DFT results

[r2SCAN+rVV10] pristine palladium (111) substrate, surface Pd atom (bonded to 9 Pd, and to Cl of the adsorbate; level with the adsorbate-free surface's top heavy atom; one of 6 alike) beside reacted Si2Cl6 (split into Cl3Si (on Pd), 2 × Cl (on Pd) and ClSi (on Pd)), adsorbed at an areal density of 0.95/nm² (remark: other products may be lower): length of the shortest palladium–palladium bond = 2.68 Å, d_max(Pd–Pd) = 2.87 Å, Pd–Cl bond length to the adsorbate = 2.45 Å